ordered Si0.5Ge0.5 (Cm, No. 8) was studied in PBEsol, where its shortest distance from Si to another atom equals 2.357 Å.